Task: estimate the DFT-LDA result for MgScCo2Ni2 in Imm2.
Answer: net moment 0.35 μB per atom

Experiment gives NiPt (disordered, Fm-3m) a saturation moment per atom of 0.25 μB (disordered, vibrating sample magnetometer).
Q: What does r2SCAN meta-GGA give for rhombohedral NiPt in R3̄m, rhombohedral?
A: The net moment is 0.56 μB per atom.

Task: estimate the r²SCAN+SOC result for tetragonal Ba₂Fe₂OS₂F₂ in I4/mmm, tetragonal.
Answer: net moment 0.89 μB per atom

Q: What does DSH give for monoclinic Mg₂MnI₆ in C2/m, monoclinic?
A: The net moment is 0.56 μB per atom.